Calculated properties

* Sc₅Se₄S (space group I4/m, tetragonal), Se-site Te, site fraction 1/12: MACE-MPA-0 (machine-learned potential) substitutional energy 1.10 eV
* ZrV₂Te₆, Te-site P (next to 2 V and 1 Zr) in a sheet, site fraction 1/18: DFT-PBEsol substitutional energy 0.48 eV
* Sn₃Ge₂SiN₈ (space group R3m, rhombohedral), N-site C (site 1 of 4), site fraction 1/32: DFT-HSE06 (remark: doubtful: it includes the strain energy of another functional's geometry) substitutional energy 3.82 eV
* MgCdZn₂Se₄ (space group I4̄2m, tetragonal), Mg-site Cu, site fraction 1/5: DFT-r2SCAN substitutional energy 3.07 eV
* Ta₂W₂SSe₇ (space group P3m1, trigonal), Se-site Bi (site 3 of 7), site fraction 1/21: rVV10 substitutional energy 2.28 eV
* YVO₄ (space group I4₁/amd, tetragonal), vanadium-site Sc, site fraction 1/6: DFT-HSE06 (remark: doubtful: it includes the strain energy of another functional's geometry) substitutional energy 5.44 eV
* Mo3VS3Te5 (space group P1), Bi substituting for Mo (site 1 of 3), 1 in 6: r2SCAN+SOC (remark: doubtful: it includes the strain energy of another functional's geometry) substitutional energy 4.15 eV
* Al₄Zr₂C₅ (space group R3̄m, rhombohedral), Zr-site La, site fraction 1/8: DFT-HSE06 (remark: doubtful: it includes the strain energy of another functional's geometry) substitutional energy 4.16 eV
* TiMo₃S₂Se₆ (space group Cm, monoclinic), S-site N (next to 3 Mo), site fraction 1/4: r2SCAN+D3(BJ) substitutional energy 1.95 eV
* wurtz-stannite Cu₂HgSiS₄, Si-site Be, site fraction 1/4: DFT-r2SCAN substitutional energy 0.38 eV
* Ag₂Al₂STe₃ (space group C2, monoclinic), S-site Sb, site fraction 1/6: AM05 (remark: doubtful: it includes the strain energy of another functional's geometry) substitutional energy 2.05 eV
* Cd₂HgO₃ (space group R3̄m, rhombohedral), Cd-site Bi, site fraction 1/8: r2SCAN+SOC (remark: doubtful: it includes the strain energy of another functional's geometry) substitutional energy 1.38 eV